Calculated properties

At the r2SCAN+rVV10 level, cubic CuI (110) grown on pyrochlore La₂Zr₂O₇ (110) shows a work of separation per unit area of 0.382 J/m^2, a smallest cross-interface atomic separation of 1.87 Å and an interface dipole of 0.944 eV. At the r2SCAN+rVV10 level, D03 Fe₃Si (110) grown on bcc Li (110) shows a work of separation per unit area of 2.06 J/m^2, a smallest cross-interface atomic separation of 2.47 Å and a contact potential of 1.52 eV. At the r2SCAN+rVV10 level, Im-3m Nb(100) on P63/m Si3N4(10-10), fit 3 (remark: this method failed a lab check: work of separation) shows a work of separation per unit area of 3.35 J/m^2. According to r2SCAN+rVV10 with HSE06 band edges, a cubic BeS (110)/rhombohedral ZnTiO₃ (0001) stack has a valence band offset Ev(film) − Ev(substrate) of -0.282 eV and a conduction band offset Ec(film) − Ec(substrate) of -0.964 eV. According to r2SCAN+rVV10 with HSE06 band edges, an orthorhombic Ag₂SeO₄ (001)/cuprite Cu₂O (111) stack has a valence band offset Ev(film) − Ev(substrate) of -1.11 eV and a conduction band offset Ec(film) − Ec(substrate) of -1.03 eV. At the r2SCAN+rVV10 level, fcc Pt (111) grown on Cu3Au-type PaIr₃ (111) shows a work of separation per unit area of 4.78 J/m^2, a smallest cross-interface atomic separation of 2.79 Å and a contact potential of 1.29 eV. At the r2SCAN with HSE06 band edges level, a-Al₂O₃ covered by Al₃Pt (remark: a learned potential made the glass; doubtful) shows a p-SBH of 4.68 eV. At the r2SCAN+rVV10 with HSE06 band edges level, P63/mmc LaSeF(0001) on Pnma SrV2O6(100) shows a valence band offset Ev(film) − Ev(substrate) of 2.14 eV and a conduction band offset Ec(film) − Ec(substrate) of 0.383 eV. According to r2SCAN+rVV10, F-43m GaN(110) on P212121 GeF2(011) has a work of separation per unit area of 1.35 J/m^2, a smallest cross-interface atomic separation of 1.87 Å and an interface dipole of -1.34 eV. According to r2SCAN+rVV10 with HSE06 band edges, Im-3m Nb(100) on P21/c GeS2(001) (remark: this method failed a lab check: a barrier's change between two metals on one substrate) has an n-SBH of 1.50 eV and a p-SBH of 1.96 eV. At the r2SCAN+rVV10 level, Fm-3m Co2MnSi(110) on Pnma Bi2S3(100) (remark: this method failed a lab check: work of separation) shows a work of separation per unit area of 1.57 J/m^2. According to r2SCAN+rVV10, cubic TiN (100) grown on rhombohedral RbTmO₂ (0001) (remark: this method failed a lab check: work of separation) has a work of separation per unit area of 0.255 J/m^2.